Simulation summary

| compound | system | method | remark | O 1s binding energy (referenced to the vacuum level of the adsorbate-free surface, calibrated to one measured line) [eV] |
|---|---|---|---|---|
| β-Si₃N₄(101̄0) surface with 4.5 NH₂ and 4.5 NH groups per nm² | O atom (bonded to N and Si of the surface) of adsorbed atomic O, adsorbed at an areal density of 0.76/nm² | PBEsol ΔSCF on r2SCAN+rVV10 geometries | its lab check passed, but had no case like this; at best metastable, as a reacted form is lower; a bond of the surface opens; less sure, as electrons probably drifted into a level that the hole pulls down | 536.48 |